{"compound": "cubic BN (F-43m) with Ge on 3.12% of the B sites (2.7×10²¹ cm⁻³)", "system": "periodic array of neutral dopants, at the undoped r2SCAN lattice, no spin-orbit coupling", "method": "LAK on r2SCAN geometries", "remark": "not checked against measurements", "Fermi level relative to the conduction band minimum of the undoped host at the same electron concentration with a jellium background [eV]": 0.725}
{"compound": "GaP (F-43m) with Si on 6.25% of the Ga sites (1.5×10²¹ cm⁻³)", "system": "periodic array of neutral dopants, at the undoped r2SCAN lattice, no spin-orbit coupling", "method": "LAK on r2SCAN geometries", "remark": "not checked against measurements", "Fermi energy measured from the bottom of the conduction band for rigid filling of the undoped host bands with as many electrons [eV]": 0.308, "density of states at EF with the host bands unperturbed and EF shifted to give the same electron concentration [per eV per cm³]": 9.9e+21}
{"compound": "InGaZnO4 (R3m) with Sb on 11.1% of the Zn sites (1.4×10²¹ cm⁻³)", "system": "crystal with Ga and Zn in separate layers, periodic array of neutral dopants, at the undoped r2SCAN lattice, site symmetry m, no spin-orbit coupling", "method": "LAK on r2SCAN geometries", "remark": "not checked against measurements; another form is close in energy, and other methods may prefer it", "Fermi energy measured from the bottom of the conduction band for rigid filling of the undoped host bands with as many electrons [eV]": 1.309, "density of states at EF with the host bands unperturbed and EF shifted to give the same electron concentration [per eV per cm³]": 2.1e+21}
{"compound": "wurtzite CdSe (P63mc) with Cl on 1.39% of the Se sites (2.4×10²⁰ cm⁻³)", "system": "periodic array of neutral dopants, at the undoped r2SCAN+rVV10 lattice, no spin-orbit coupling", "method": "LAK on r2SCAN geometries", "remark": "not checked against measurements", "Fermi energy measured from the bottom of the conduction band for rigid filling of the undoped host bands with as many electrons [eV]": 0.740, "density of states at EF with the host bands unperturbed and EF shifted to give the same electron concentration [per eV per cm³]": 6.9e+20}
{"compound": "ZnTe (F-43m) with a substitutional iodine concentration of 1.1×10²¹ cm⁻³ (6.25% of the tellurium sublattice)", "system": "periodic array of neutral dopants, at the undoped r2SCAN+rVV10 lattice, no spin-orbit coupling", "method": "TASK on r2SCAN geometries", "remark": "not checked against measurements", "Fermi energy measured from the bottom of the conduction band for rigid filling of the undoped host bands with as many electrons [eV]": 0.592, "density of states at EF with the host bands unperturbed and EF shifted to give the same electron concentration [per eV per cm³]": 6.2e+21}
{"compound": "AlP (F-43m) with Se on 3.12% of the P sites (7.6×10²⁰ cm⁻³)", "system": "periodic array of neutral dopants, at the undoped r2SCAN lattice, no spin-orbit coupling", "method": "HSE06 on r2SCAN geometries", "remark": "not checked against measurements", "Fermi level relative to the conduction band minimum of the undoped host at the same electron concentration with a jellium background [eV]": 0.369}
{"compound": "hexagonal GaN (P63mc) with Hf substituting for 2.78% of the Ga atoms (1.2×10²¹ cm⁻³)", "system": "periodic array of neutral dopants, at the undoped r2SCAN lattice, no spin-orbit coupling", "method": "HSE06 on r2SCAN geometries", "remark": "not checked against measurements", "Fermi level relative to the conduction band minimum of the undoped host at the same electron concentration with a jellium background [eV]": 1.370}
{"compound": "Zn₂SnO₄ (P₄₁₂₂) with 6.25% of the Sn atoms replaced by W (7.7×10²⁰ cm⁻³)", "system": "periodic array of neutral dopants, at the undoped r2SCAN lattice, no spin-orbit coupling", "method": "r2SCAN meta-GGA", "remark": "not checked against measurements; the band is ill-defined, so it's taken as rigid; dopant states pin the Fermi level, so the carrier count is an estimate", "electron Fermi energy referenced to the conduction band edge [eV]": 0.914}